Computed values

transition-state theory on r2SCAN+rVV10 predicts that butylsilane adsorbed on amorphous Al2O3 with 7.2 OH per nm² (1.11 nm² cell) (remark: not checked against measurements; includes a surface proton's move; one patch of a glass that a learned potential made; the slab has a lower form) has a Arrhenius activation energy of molecular desorption (250 °C) of 0.66 eV, a log10 of the prefactor of molecular desorption in s⁻¹ (250 °C) of 17.6, a log10 of the rate constant of molecular desorption in s⁻¹ (150 °C) of 9.7, a log10 of the rate constant of molecular desorption in s⁻¹ (250 °C) of 11.2, a log10 of the rate constant of molecular desorption in s⁻¹ (350 °C) of 12.2 and a log10 of the rate constant of molecular desorption in s⁻¹ (450 °C) of 12.9.

transition-state theory on optB88-vdW//r2SCAN+rVV10 predicts that HfCl4 adsorbed on a full inhibitor layer of HCOOH (bound by HCOOH + OH* → CHO2* + H2O; 4.1 per nm²), less one molecule per cell, on amorphous SiO$_2$ surface with an OH density of 4.1 nm⁻² (1.45 nm² periodic slab model) (remark: not checked against measurements; one patch of a glass that a learned potential made; the slab has a lower form; with estimated vibrations) has a Arrhenius activation energy of molecular desorption (250 °C) of 1.05 eV, a log10 of the rate constant of molecular desorption in s⁻¹ (150 °C) of 5.2, a log10 of the rate constant of molecular desorption in s⁻¹ (250 °C) of 7.7 and a log10 of the rate constant of molecular desorption in s⁻¹ (350 °C) of 9.3.